Simulation summary

MACE-MPA-0 (machine-learned potential) run on tetragonal ordered Sr₀.₅Ca₀.₅NbO₃ (100) surface (#121), 11.2-Å-thick slab finished: surface energy = 0.9 J/m²
r2SCAN run on orthorhombic BiVO₄ (010) surface, 17.8-Å-thick slab finished: surface energy = 0.3 J/m²
HSE06 run on monoclinic Sc₂W₂C₃ (001) surface (#12), 5.2-Å-thick slab (remark: doubtful: it includes the strain energy of another functional's geometry) finished: surface energy = 2.4 J/m²
PBEsol run on tetragonal Hf₃TaRh₂ (110) surface (#123), 9.2-Å-thick slab finished: surface energy = 2.0 J/m²